Computed values

Ba4PBiO in I4mm (+1.5% shear strain between [100] and [001]) was studied in HSEsol, where its theoretical band gap equals 1.03 eV.

Within PET-OMat-S (machine-learned potential), Cd2HgMgS4 in Pmm2 is found to have a shear modulus (VRH average) of 17.58 GPa, a Hill-averaged Young's modulus of 47.45 GPa, a Voigt-Reuss-Hill Poisson ratio ν_VRH of 0.350, a longitudinal wave velocity of the polycrystalline aggregate of 4.024 km s⁻¹, a polycrystalline transverse sound velocity of 1.934 km s⁻¹ and a θ_D from the mean sound velocity of 219.8 K.

NbNi in Pmma was studied in PBEsol+DMFT, where its maximum dynamically screened moment of a d shell in the paramagnetic state equals 0.168 Bohr magnetons, its instantaneous d-shell moment (maximum over sites) equals 1.758 Bohr magnetons and its ratio of the quasiparticle effective mass to the band mass equals 1.281.

Within LC-ωPBE, BeC2 in P4_2/mnm is found to have a theoretical minimum direct band gap of 8.083 eV.

Ti4AuAsO2 in P-6m2 was studied in r2SCAN, where its density ρ equals 7.760 g cm⁻³, its ⟨d_NN⟩ equals 2.259 Å, its length of lattice vector a equals 3.185 Å, its unit cell dimension c equals 12.07 Å and its ⟨d_NN⟩ (O site, 6-fold coordination) equals 2.124 Å.

HfRu2As2 in I4/mmm (in the HfRu2P2 lattice) was studied in LDA, where its theoretical band gap equals 0.00 eV.

AlB5N6 in P3m1 (at 2.5 GPa) was studied in HSE06+BSE, where its exciton binding energy (lowest direct state) equals 0.806 eV, its excitation energy of the lowest-lying bright excitonic state equals 5.479 eV and its refractive index n at 589 nm with electron-hole interaction equals 2.205.

Within HISS, 1T-TiS2 (under +1.12% shear between [11-20] and [1-100]) is found to have a theoretical band gap of 0.89 eV. In the lab, unstrained TiS2 (P-3m1) shows a band gap of 0.2 eV (approximate, degenerate semiconductor).

Within DD-PBE0, K4Br2IClF4 in Amm2 is found to have a theoretical minimum direct band gap of 5.109 eV.

Within MACE-MPA-0 (machine-learned potential), TiGe in Cmcm (in the ZrGe lattice) (remark: without LO-TO splitting) is found to have a highest phonon wavenumber at q = 0 (without LO–TO splitting) of 186 cm-1.

Within PET-OMAD-S (machine-learned potential), Mg3NSb in Pm-3m is found to have a longitudinal wave velocity of the polycrystalline aggregate of 6.141 km s⁻¹, a polycrystalline transverse sound velocity of 3.678 km s⁻¹ and a θ_D from the mean sound velocity of 477.6 K.

Within PBEsol, RbZnBiF6 in P312 is found to have a C33 of 24.24 GPa, a C44 of 10.33 GPa, a Voigt-Reuss-Hill Poisson ratio ν_VRH of 0.344, a longitudinal wave velocity of the polycrystalline aggregate of 2.941 km s⁻¹, a polycrystalline transverse sound velocity of 1.435 km s⁻¹ and a θ_D from the mean sound velocity of 179.2 K.

HfTi2Fe in Immm was studied in MACE-MPA-0 (machine-learned potential), where its V/N equals 16.1 Å³ per atom.

PtPdSn in C2/m was studied in PBEsol, where its bulk elastic modulus equals 164 GPa.

Within rVV10, Mo2SSeTe2 in Pm is found to have a density of states within about 0.2 eV of the Fermi energy of 0.321 states/eV per atom, a shear modulus (VRH average) of 23.99 GPa, a Hill-averaged Young's modulus of 61.25 GPa and a Voigt-Reuss-Hill Poisson ratio ν_VRH of 0.277.

Within M05-2X, KAlSi in P63/mmc is found to have a theoretical band gap of 2.53 eV.

Ag2ZrP2 in P-3m1 was studied in WC, where its density of states within about 0.2 eV of the Fermi energy equals 0.126 states/eV per atom.

Within MACE-MPA-0 (machine-learned potential), CoPdPt2N in P4/mmm (on the lattice of CoPdNi2N) is found to have a lowest zone-center optical phonon frequency (negative if imaginary) of -119.0 cm-1.

La2CP3 in Imm2 was studied in MS0, where its enthalpy of formation equals -0.67 eV/atom.

Within PET-OMAD-S (machine-learned potential), Ti4ZnInO2 in P-6m2 (-2.4% biaxial strain in the (10-10) plane) is found to have a lowest zone-center optical phonon frequency (negative if imaginary) of 75.01 cm-1.

Within MACE-MPA-0 (machine-learned potential), In4Sb3Bi in P-43m (+1.5% biaxial strain parallel to (001)) is found to have a V/N of 37.2 Å³ per atom.

Within LDA, MgLaCo2P2 in P-3m1 is found to have a V/N of 15.0 Å³ per atom.

CuGaCl4 in I-4 (+1% biaxial strain parallel to (001)) was studied in r2SCAN, where its length of lattice vector a equals 5.514 Å, its unit cell dimension c equals 10.05 Å, its density ρ equals 2.989 g cm⁻³, its ⟨d_NN⟩ equals 2.217 Å, its shortest Ga–neighbor distance in the first coordination shell equals 2.197 Å and its first-shell Ga bond distance (max.) equals 2.197 Å.

Within PBEsol, In2AlGaSe4 in I-42m is found to have a density of states within about 0.4 eV of the Fermi energy of 0.124 states/eV per atom, a shear modulus (VRH average) of 23.18 GPa, a Hill-averaged Young's modulus of 56.76 GPa, a frequency of the highest optical mode at Γ in the computed cell of 382.0 cm-1, a mixing energy relative to InGaSe2 and InAlSe2 in the I4/mcm structure of 0.830 meV per atom and a Voigt-Reuss-Hill Poisson ratio ν_VRH of 0.224.

Within r²SCAN+D3(BJ), InGaS2Se in Cm is found to have a theoretical band gap of 0.81 eV.

ZrRhPt in P6_3/mmc was studied in PBEsol, where its enthalpy of formation equals -0.89 eV/atom.

MgZrIrNi in F-43m was studied in MS2, where its density of states within about 0.2 eV of the Fermi energy equals 0.619 states/eV per atom and its average v_F equals 4.690 10⁵ m/s.

Within r2SCAN, HgGaAlS3Se in P1 (-3% biaxial strain parallel to (010)) is found to have a static dielectric constant κ of 10.9.

VHfS3Se in P3m1 was studied in r²SCAN+rVV10, where its enthalpy of formation equals -1.39 eV/atom.

ScRhNi2 in P4/mmm was studied in LDA, where its net magnetic moment μ equals 0.00 Bohr magnetons per atom.

Within PET-OMat-S (machine-learned potential), Al4AsSb3 in Pmm2 is found to have an enthalpy of formation of -0.21 eV/atom.

Co4GaAl2Sn in Pmmm was studied in LDA (remark: doubtful: it includes the strain energy of another functional's geometry), where its enthalpy of formation equals -0.28 eV/atom.